DD-r2SCAN gives a C–vacancy defect pair (C_O–V_O) in alpha-Al2O3 (total magnetic moment 0 μB for q = +2 and 1 μB for q = +1, metastable configuration at q = +2) (remark: a lower electronic state was found; one vibration describes it poorly; such values missed their lab check) a Huang Rhys factor (charge +2, from the geometry of charge +1) of 31, an effective phonon energy (charge +2, along the +2/+1 configuration coordinate) of 37 meV, a Huang Rhys factor (charge +1, from the geometry of charge +2) of 68, an effective phonon energy (charge +1, along the +2/+1 configuration coordinate) of 51 meV and an emission width at 0 K (hole capture at charge +1) of 0.56 eV.
B3LYP-D4/C-PCM gives the aqueous cleavage of the Cd-S bond of Cd(OH)(H2O)2-SH (a cluster model of CdS) by acid hydrolysis with H3O⁺ (3 further explicit waters, etchant at 1 mol/L, hydrolysis) (remark: this method missed its lab check; the metal has fewer neighbors than in many solids, so may react far more easily than its film; the metal may hold too few waters; ωB97M-V's barriers on metals are below measured ones) a Gibbs energy rise at 25 °C (between the two points that set ωB97M-V's barrier) of 57.3 kJ/mol.
ωB97M-V//r2SCAN+rVV10 predicts that iPrOH adsorbed on bare GaN(10-10) (coverage 1.01 per nm², reacted: split into C3H7O (on Ga) and H (on N), 1 O-H bond opened) (remark: not checked against measurements; other products may be lower) has a reactive adsorption energy from the gas (negative if exothermic) of -2.62 eV.
r2SCAN+rVV10 predicts that the reaction Si-H* + Pt(acac)2 → Si-Pt(acac)* + Hacac (ligand exchange on a hydrogen-ended surface) on Si(100)-(2×1), with one H on each dimer atom (1.18 nm² cell) (remark: not checked against measurements; a higher saddle may lie on the way; crowded by its periodic images) has an activation barrier (from the adsorbed state) of 1.12 eV, a transition-state energy (relative to the separated reactants) of 0.36 eV, a reverse barrier (from an intermediate) of 1.60 eV and an overall barrier (largest rise from any state to a later one, desorption included) of 1.12 eV.
optB88-vdW//rev-vdW-DF2 gives the reaction (Cp)* → cyclo[CCHCHCHCH]* + H* on Si-terminated hexagonal MoSi2(10-11) (remark: the same calculation in rev-vdW-DF2 missed its lab check) an activation barrier from the adsorbed reactant of 1.31 eV.
r2SCAN predicts that a suspended 1.62 nm diameter [110]-oriented nanowire of TaAs in I41md, tetragonal (58 atoms/cell, cell formula Ta29As29, 300 K, I ∥ wire axis) (remark: not checked against measurements; partly reconstructed from the ideal cut; a lower structure may have been missed) has a ballistic conductance of 3.27 G₀, a ballistic conductance per cross-sectional area of 0.122 ×10¹⁵ S/m², a ratio to the bulk's ballistic conductance per area of 2.80 and a ratio to the bulk's conductivity (at the same constant relaxation time) of 0.741.
r2SCAN predicts that vanadium (V, which isn't a vacancy) on La's site in hexagonal La2O3 in P-3m1 (net spin 1 μB at charge +1 and 2 μB at charge 0) (remark: the host also self-traps holes; such barriers missed their lab check, and real ones can be far lower) has a Marcus capture barrier (hole capture at charge 0) of 0.39 eV.
HSE06 (partly with r2SCAN force constants) + T-matrix and Boltzmann transport predicts that a P interstitial (P_i) in zinc-blende GaAs in F-43m, cubic (net charge -1 per defect, number density 1 x 10^20/cm^3, scattering by free charge carriers excluded) (remark: the same calculation in r2SCAN missed its lab check on dopants that give free carriers; the defect's scattering is probably a little low; from a small supercell, whose images affect the defect strongly) has a mean phonon-defect scattering rate from the force-constant change alone (0.5 THz) of 0.14 ns⁻¹, a mean phonon-defect scattering rate from the force-constant change alone (1 THz) of 3.6 ns⁻¹, a mean phonon-defect scattering rate from the force-constant change alone (1.5 THz) of 54 ns⁻¹, a mean phonon-defect scattering rate from the force-constant change alone (2 THz) of 88 ns⁻¹, a mean phonon-defect scattering rate from the force-constant change alone (3 THz) of 64 ns⁻¹ and a mean phonon-defect scattering rate from the force-constant change alone (4 THz) of 47 ns⁻¹.